Calculated properties

crystal	case	theory	stretched Al-Cl bond length in the TS geometry (bond breaking) [Å]	absolute value of the transition-state imaginary frequency, frozen slab [cm-1]	net Bader charge of the adsorbate at the transition state [e]	ZPE correction to Ea,fwd [eV]
AlCl₃F* dissociation to AlCl₂F* + Cl* on the RuAl(110) surface exposing both Al and Ru	-	rev-vdW-DF2	2.42	82	-0.66	-0.02
the reaction AlCl3* → AlCl2* + Cl* on Al/Ni-terminated NiAl(110) precovered with 3.2 PF3 per nm²	0.94 nm² cell	rev-vdW-DF2	3.05	60	-0.24	-0.02